Simulation summary

## hexagonal ordered W0.25Mo0.75Se2 (space group P-6m2), Se-site Cl (Cl_Se) (site 2 of 4), 12.5% Cl
r²SCAN+D3(BJ)+SOC results
net magnetic moment of the simulation cell (spin only): 0.994 Bohr magnetons
largest atomic spin magnetic moment: 0.857 Bohr magnetons
maximum on-site orbital magnetic moment (absolute value): 0.029 Bohr magnetons

## rhombohedral ScZn3InO6 (space group R3m), neutral Zn-site vacancy (V_Zn) (site 3 of 3), 33-atom cell
LDA results
net magnetic moment of the simulation cell (spin only): 1.974 Bohr magnetons
largest atomic spin magnetic moment: 0.183 Bohr magnetons